Computed values

Boltzmann equation in the hybrid HSE06 run on MoHfN2 in Pnma, orthorhombic finished: coherence (tunnelling) conductivity normalised to total κ_L at 300 K (HSE06 + BTE) = 0.90 %, HSE06-BTE average phonon linewidth normalized by frequency at 300 K = 0.81 %
HSE06 run on zircon-type hafnium silicate finished: κ_L along the highest-κ_L direction (HSE06, 300 K) = 22.22 W/(m·K)
r²SCAN run on Rb2InGe4As7 in Cm finished: volume = 29 Å³/atom
r2SCAN's bands fitted to HSE06's (with spin-orbit coupling) run on Bi2OS2 in C2/m, monoclinic finished: band-gap energy of the bands employed, from HSE06 with spin-orbit coupling (SOC) = 1.57 eV
r²SCAN run on Ta7(P2O7)8 in P-1 (remark: the magnetic order is undecided) finished: largest atom-resolved magnetic moment = 0.36 Bohr magnetons, magnetisation μ_0M = 0.03 T, magnetic energy difference ΔE = E_other − E_FM (lowest-energy other order) = 3 meV per magnetic atom
isotropic Eliashberg theory in r2SCAN run on AlSc3O in Pm-3m, cubic finished: superconducting T_c within the isotropic approximation to Eliashberg theory = 0.5 K
r2SCAN+rVV10 run on La3SrTe4 in Cmmm, orthorhombic finished: spectral width of the hyperbolic region = 0.00 eV, CIE 1976 a,b chroma = 23, lightness L* = 42, red–green coordinate a* = 22, colour coordinate b* = -6, smallest principal value of ħω_p = 3.67 eV
r2SCAN with independent particles and r2SCANh's gap, at long wavelengths run on Tm2Te4O11 in C2/c, gap: own, wavelength: 589, thickness: 500 finished: index of refraction n(λ → ∞) at the independent-particle level = 2.09, Δn(ω→0) in the IPA = 0.237
r2SCANh run on Al4CdP4Se in R3m, rhombohedral (remark: without LO-TO splitting) finished: top zone-centre optical mode = 466 cm^-1
r²SCAN run on Ir3MnCa2 in R-3m, rhombohedral finished: largest atom-resolved magnetic moment = 3.61 Bohr magnetons, magnetisation μ_0M = 0.00 T, modulus of the electron spin polarization P(E_F) = 0.00 %, magnetic energy difference ΔE = E_other − E_FM (lowest-energy other order) = -38 meV per magnetic atom
r2SCAN+rVV10 run on vanadium monotelluride (VTe) in P4/nmm, tetragonal finished: B_0 = 26 GPa
r²SCAN run on Co5Fe4 in I4/mmm, tetragonal finished: ρ = 8.41 g/cm³, formation energy with respect to competing phases = 51 meV atom⁻¹, atomization energy per atom = 4.84 eV per atom, density of states at the Fermi level = 0.60 per eV per atom
r²SCAN run on UAl in Cmcm, (130) surface finished: electron work function = 3.7 eV
r²SCAN run on MnFe2Ge in Fm-3m, cubic finished: ρ = 8.19 g/cm³, formation energy with respect to competing phases = 132 meV atom⁻¹, atomization energy per atom = 4.10 eV per atom, density of states at the Fermi level = 0.58 per eV per atom
r²SCAN run on Y4Si3Se in I4/mmm, tetragonal finished: Fermi velocity (RMS average) = 4.77 10⁵ m/s, plasma energy along the a direction = 3.92 eV, plasma frequency along the b axis = 3.92 eV, plasma frequency along the c axis = 3.47 eV
r²SCAN run on ZrHfN in P3m1, trigonal, (10-11) slab finished: surface energy σ = 1.7 J/m2
r²SCAN run on Ga2Mn in P4/mmm, tetragonal finished: ΔE_f = -0.2 eV per atom
r²SCAN run on Ga2SiS in I-42d, tetragonal, temperature: 600, carriers: holes, doping: 19 finished: ratio of the maximum p-type power factor along the best axis to the worst-axis power factor at the same carrier concentration (AMSET, 600 K) = 1.1, peak p-type ZT at 600 K with an assumed lattice thermal conductivity = 1.57, deformation potential constant for holes = 1.2 eV, clamped-ion permittivity ε_∞ used for AMSET transport calculations = 10.2, total (electronic + ionic) dielectric constant passed to AMSET = 13.9, effective polar phonon energy = 36 meV
AMSET without the carriers' screening of phonons (r2SCAN's bands fitted to HSE06's, with spin-orbit coupling) run on Cd3Se2S in Cmc21, orthorhombic finished: polar optical phonon (POP) fraction of intrinsic electron scattering at 600 K = 96 %, AMSET peak σS² along the most favourable axis divided by σS² along the least favourable axis at equal n-type doping and 600 K = 1.1, maximum n-type power factor along the best axis at 600 K (AMSET) = 3.9 μW/(cm K²), AMSET n-type conductivity at 600 K for n = 10¹⁹ cm⁻³ = 153 S/cm, μ_e (n = 10¹⁹ cm⁻³, 600 K, AMSET) = 95 cm² V⁻¹ s⁻¹
r2SCAN+rVV10 run on Rb2Sn2O3 in R-3m finished: B_0 = 33 GPa
r2SCAN+rVV10 run on Ca4MnTe5 in I-4 finished: highest longitudinal piezoelectric charge constant = 18.94 pC/N, piezoelectric coefficient e_33 along the direction of its maximum = 0.26 C m⁻², maximum effective transverse piezoelectric coefficient e31,f = 0.31 C m⁻², hydrostatic piezoelectric strain constant = 0.0 pC/N, maximum shear-mode piezoelectric charge coefficient = 35.5 pC/N
r²SCAN run on BiScCa in P4/nmm, tetragonal finished: computed bandgap energy = 0.0 eV
r²SCAN run on CdPd2Ca2 in C2/c, monoclinic, (001) slab finished: electron work function = 3.0 eV
derived from AMSET without the carriers' screening of phonons (r2SCAN's bands fitted to HSE06's, with spin-orbit coupling), and from the phonons' Boltzmann equation (r2SCAN+rVV10) run on Ga2Mg2Te2S3 in P-3m1, trigonal finished: ZT_max (p-type, T = 600 K, κ_ph scaled from 300 K) = 0.164